Computed values

## Sc2SbBi (space group P63/mmc), at 1.5 GPa
LAK results
volume: 27.0 Å^3/atom

## YScO3 (space group Imma)
GW (G0W0@r2SCAN) results
theoretical energy band gap: 5.62 eV
expt.: YScO3 (amorphous): band gap 6.0 eV (film)